{"compound": "dehydrated a-SiO2 (strained, exposed Si sites, 1.4 free OH nm⁻²)", "system": "C atom (in C5H7O2; bonded to O and 2 C; one of 2 alike) of reacted acetylacetone (enol) (split into C5H7O2 (on Si) and H (on O)), coverage 0.69 per nm²", "method": "HSE06 ΔSCF on r2SCAN+rVV10 geometries", "remark": "not checked against measurements; one small patch, and a learned potential made the glass; the surface is metastable, as it has a lower form; other products may be lower; less sure, as electrons probably drifted into a level that the hole pulls down", "E_B(C 1s) − E_B(C 1s of Hacac gas, site bonded to O and 2 C with heavy atoms at 1.25, 1.43 and 1.50 Å) [eV]": 0.81}
{"compound": "clean NiSi(010) surface (indexed in Pnma with b as the shortest axis)", "system": "C atom (bonded to 3 H and Ga, and to Ni of the surface) of intact adsorbed GaMe3, coverage 0.89 per nm²", "method": "r2SCAN ΔSCF on r2SCAN+rVV10 geometries", "remark": "not checked against measurements; the thin slab distorts; the surface is metastable, as it has a lower form; at best metastable, as a reacted form is lower", "ΔBE(C 1s) vs. C bonded to 3 H and Ga in GaMe3(g) (adsorbate-free surface work function added) [eV]": -1.49, "initial-state part of the C 1s shift (relative to C bonded to 3 H and Ga in gaseous GaMe3, after adding the adsorbate-free surface's work function) [eV]": 1.13, "final-state (screening) part of the C 1s shift (relative to C bonded to 3 H and Ga in gaseous GaMe3, after adding the adsorbate-free surface's work function) [eV]": -2.62}
{"compound": "hydroxyl-covered monoclinic HfO2(001) with a bridging OH density of 7.6 × 10¹⁴ cm⁻²", "system": "C atom (in C5H7O2; bonded to O and 2 C; one of 2 alike) of reacted acetylacetone (enol) (split into C5H7O2 (on Hf) and H (on O)), coverage 0.95 per nm²", "method": "HSE06 ΔSCF on r2SCAN+rVV10 geometries", "remark": "not checked against measurements; other products may be lower", "E_B(C 1s) − E_B(C 1s of Hacac gas, site bonded to O and 2 C with heavy atoms at 1.31, 1.38 and 1.49 Å) [eV]": -0.92}
{"compound": "clean RuAl(110) surface", "system": "C atom (bonded to 3 H and N; one of 8 alike) of intact adsorbed Zr(NMe2)4, coverage 1.00 per nm²", "method": "r2SCAN ΔSCF on r2SCAN+rVV10 geometries", "remark": "not checked against measurements", "C 1s core-electron binding energy shift ΔCEBE relative to C with 3 H and N as bonded neighbours in Zr(NMe2)4 vapour, after adding the work function of the surface without the adsorbate [eV]": -0.60, "initial-state part of the C 1s shift (relative to C bonded to 3 H and N in gaseous Zr(NMe2)4, after adding the adsorbate-free surface's work function) [eV]": 1.59, "final-state (screening) part of the C 1s shift (relative to C bonded to 3 H and N in gaseous Zr(NMe2)4, after adding the adsorbate-free surface's work function) [eV]": -2.19}
{"compound": "clean GaN(10-10) surface", "system": "C atom (bonded to 3 H and C) of intact adsorbed acetic acid, coverage 1.01 per nm²", "method": "PBEsol ΔSCF on r2SCAN+rVV10 geometries", "remark": "not checked against measurements; at best metastable, as a reacted form is lower", "BE(C 1s) − BE(C 1s, C bonded to 3 H and C in AcOH gas) [eV]": -2.62}
{"compound": "bare a-InGaZnO4", "system": "C atom (bonded to O and Co) of intact adsorbed CoCp(CO)2, coverage 0.86 per nm²", "method": "PBEsol ΔSCF on r2SCAN+rVV10 geometries", "remark": "not checked against measurements; one small patch, and a learned potential made the glass; a bond of the surface opens; less sure, as electrons probably drifted into a level that the hole pulls down", "core-level C 1s binding-energy shift (relative to C bonded to O and Co in gaseous CoCp(CO)2) [eV]": -0.06}
{"compound": "bare CoSi2(111), ending in a Si-Co-Si trilayer", "system": "C atom (bonded to H, 2 C and Hf; one of 5 alike) of intact adsorbed HfCp(NMe2)3, coverage 0.91 per nm²", "method": "r2SCAN ΔSCF on r2SCAN+rVV10 geometries", "remark": "not checked against measurements; the hole is probably overscreened in this small cell; a charge-transfer final state, so the main line may lie higher", "core-level C 1s binding-energy shift (relative to C bonded to H, 2 C and Hf in gaseous HfCp(NMe2)3, after adding the adsorbate-free surface's work function) [eV]": 0.54, "final-state (screening) part of the C 1s shift (relative to C bonded to H, 2 C and Hf in gaseous HfCp(NMe2)3, after adding the adsorbate-free surface's work function) [eV]": -1.61}
{"compound": "clean (111) surface of rhodium", "system": "C atom (bonded to 3 H and Si; one of 2 alike) of intact adsorbed SiMe2(NMe2)2, coverage 1.01 per nm²", "method": "PBEsol ΔSCF on r2SCAN+rVV10 geometries", "remark": "not checked against measurements; the hole is probably overscreened in this small cell", "C 1s CLS (reference: C bonded to 3 H and Si in gaseous BDMADMS, adsorbate-free surface WF added) [eV]": 0.04}
{"compound": "Si", "system": "C_i-Ge_Si associate, charge 0, atom: C with 3 Si at 1.73 to 1.81 Å, part of the defect", "method": "r2SCAN ΔSCF", "remark": "such values missed their lab check; one k-point can split like atoms by about 0.3 eV", "C 1s core-level binding energy shift relative to substitutional C on the Si site in charge state 0 [eV]": -2.45, "initial-state component of the C 1s XPS chemical shift, referenced to carbon substituting for silicon in the 0 charge state [eV]": -2.46, "final-state component of the C 1s CLS (vs. C_Si with q = 0) [eV]": 0.01}
{"compound": "clean AlN(10-10) surface", "system": "C atom (in CH3; bonded to 3 H, and to Al of the surface; one of 2 alike) of reacted GaMe3 (split into CH3Ga (on Al and N) and 2 × CH3 (on Al)), coverage 1.08 per nm²", "method": "HSE06 ΔSCF on r2SCAN+rVV10 geometries", "remark": "not checked against measurements; other products may be lower", "C 1s XPS chemical shift vs. gas-phase Ga(CH3)3 (C bonded to 3 H and Ga) [eV]": -1.79}
{"compound": "clean TiN(100) surface", "system": "C atom (bonded to H and 2 C; one of 3 alike) of intact adsorbed benzaldehyde, coverage 0.86 per nm²", "method": "PBEsol ΔSCF on r2SCAN+rVV10 geometries", "remark": "not checked against measurements", "core-level C 1s binding-energy shift (relative to C bonded to H and 2 C in gaseous benzaldehyde, 1.39 and 1.39 Å from its heavy neighbours, after adding the adsorbate-free surface's work function) [eV]": -3.24}
{"compound": "bare β-Si3N4 (0001) surface", "system": "C atom (in C2H3O; bonded to O and C, and to N of the surface) of reacted acetic acid (split into C2H3O (on N and Si) and OH (on Si)), coverage 0.67 per nm²", "method": "r2SCAN ΔSCF on r2SCAN+rVV10 geometries", "remark": "not checked against measurements; the surface is metastable, as it has a lower form; other products may be lower; less sure, as electrons probably drifted into a level that the hole pulls down", "BE(C 1s) − BE(C 1s, C bonded to 2 O and C in AcOH gas) [eV]": -1.32, "relaxation contribution to the C 1s chemical shift, referenced to carbon bonded to 2 O and one C in the free AcOH molecule [eV]": -3.16}
{"compound": "O(2×1)/Mo(110) with threefold-hollow adsorption at θ_O = 0.5", "system": "C atom (in C5HF6O2; bonded to O and 2 C; one of 2 alike) of reacted hexafluoroacetylacetone (enol) (split into C5HF6O2 (on Mo) and H (on O)), coverage 0.89 per nm²", "method": "RPBE ΔSCF on r2SCAN+rVV10 geometries", "remark": "not checked against measurements; other products may be lower", "core-level C 1s binding-energy shift (relative to C bonded to O and 2 C in gaseous Hhfac, 1.31, 1.36 and 1.52 Å from its heavy neighbours, after adding the adsorbate-free surface's work function) [eV]": -4.40}
{"compound": "bare Ir(111)", "system": "C atom (in CH2; bonded to 2 H, and to 2 Ir of the surface) of the adsorbed product of the step Me* → CH2* + H* (earlier: Me is adsorbed alone), coverage 0.98 per nm²", "method": "RPBE ΔSCF on r2SCAN+rVV10 geometries", "remark": "not checked against measurements; the product may have lower forms", "C 1s binding energy shift relative to C bonded to 4 H in gas-phase CH4, with the work function of the adsorbate-free surface added [eV]": -2.36}
{"compound": "clean C54 TiSi2(001) surface", "system": "C atom (in C6H7; bonded to H and 2 C, and to Ti of the surface; one of 4 alike) of reacted Pt(MeCp)Me3 (split into C3H9Pt (on Si and Ti) and C6H7 (on Ti)), coverage 0.64 per nm²", "method": "PBEsol ΔSCF on r2SCAN+rVV10 geometries", "remark": "not checked against measurements; the thin slab distorts; the surface is metastable, as it has a lower form; other products may be lower", "core-level C 1s binding-energy shift (relative to C bonded to H, 2 C and Pt in gaseous Pt(MeCp)Me3, 1.41, 1.43 and 2.33 Å from its heavy neighbours, after adding the adsorbate-free surface's work function) [eV]": -2.05}
{"compound": "amorphous Al2O3 surface at a coverage of 7.2 OH per nm²", "system": "C atom (in C12H33HfN4; bonded to 2 H, N and C; C-N 1.48 Å, C-C 1.52 Å) of reacted Hf(NEtMe)4 (turned into C12H33HfN4 (with H from the slab, on O)), coverage 0.45 per nm²", "method": "PBEsol ΔSCF on r2SCAN+rVV10 geometries", "remark": "not checked against measurements; one small patch, and a learned potential made the glass; the surface is metastable, as it has a lower form; other products may be lower", "carbon 1s core-electron binding energy shift (ΔCEBE) from C bonded to 2 H, N and C in gaseous tetrakis(ethylmethylamino)hafnium [eV]": 0.36}
{"compound": "clean InP(110) surface", "system": "C atom (bonded to 2 O and C) of intact adsorbed acetic acid, coverage 0.68 per nm²", "method": "PBEsol ΔSCF on r2SCAN+rVV10 geometries", "remark": "not checked against measurements; less sure, as electrons probably drifted into a level that the hole pulls down", "BE(C 1s) − BE(C 1s, C bonded to 2 O and C in AcOH gas) [eV]": -1.76}
{"compound": "Ru(0001) with a quarter monolayer of atomic oxygen adsorbed at hcp hollows in a (2×2) arrangement", "system": "C atom (bonded to 2 H and 2 C; one of 2 alike) of intact adsorbed trimethyl(pyrrolidino)silane, coverage 0.99 per nm²", "method": "r2SCAN ΔSCF on r2SCAN+rVV10 geometries", "remark": "not checked against measurements", "core-level C 1s binding-energy shift (relative to C bonded to 2 H and 2 C in gaseous SiMe3(NC4H8), after adding the adsorbate-free surface's work function) [eV]": -0.60, "initial-state part of the C 1s shift (relative to C bonded to 2 H and 2 C in gaseous SiMe3(NC4H8), after adding the adsorbate-free surface's work function) [eV]": 1.16, "final-state (screening) part of the C 1s shift (relative to C bonded to 2 H and 2 C in gaseous SiMe3(NC4H8), after adding the adsorbate-free surface's work function) [eV]": -1.76}
{"compound": "diamond (C)", "system": "Si_C-N_C associate, charge +1, atom: C with 3 C at 1.52 to 1.55 Å and 1 N at 1.54 Å, 1.5 Å from the defect", "method": "HSE06 ΔSCF on r2SCAN geometries", "remark": "such values missed their lab check", "binding-energy shift of the C 1s photoemission peak from its position in the defect-free material [eV]": 2.32}
{"compound": "zinc-blende SiGe", "system": "C_Si, an ordered alloy, charge 0, atom: C with 4 Ge at 2.10 Å, part of the defect", "method": "PBEsol ΔSCF on r2SCAN geometries", "remark": "such values missed their lab check; metastable, as the same atoms form a lower defect; one k-point can split like atoms by about 0.3 eV; less sure, as charge may have moved towards the hole", "C 1s binding energy minus that of interstitial carbon in charge state 0 [eV]": 2.22}
{"compound": "clean NiAl(110) surface", "system": "C atom (in a molecule with no bond to the surface; bonded to 3 C and Ru; one of 2 alike) of intact adsorbed Ru(EtCp)2, coverage 1.08 per nm²", "method": "r2SCAN ΔSCF on r2SCAN+rVV10 geometries", "remark": "not checked against measurements; the hole is probably overscreened in this small cell", "core-level C 1s binding-energy shift (relative to C bonded to 3 C and Ru in gaseous Ru(EtCp)2, after adding the adsorbate-free surface's work function) [eV]": -0.49, "final-state (screening) part of the C 1s shift (relative to C bonded to 3 C and Ru in gaseous Ru(EtCp)2, after adding the adsorbate-free surface's work function) [eV]": -1.08}
{"compound": "bare cubic TaN(100), distorted", "system": "C atom (bonded to 3 H and Al, and to Ta of the surface; one of 2 alike) of intact adsorbed AlMe3, coverage 0.65 per nm²", "method": "RPBE ΔSCF on r2SCAN+rVV10 geometries", "remark": "not checked against measurements; the thin slab distorts; the surface is metastable, as it has a lower form; the slab is probably too thin, so it may be 0.4 eV off", "chemical shift of the carbon 1s binding energy relative to carbon bound to 3 H and Al in vapour-phase trimethylaluminium, after adding the work function that the surface has before adsorption [eV]": -1.59}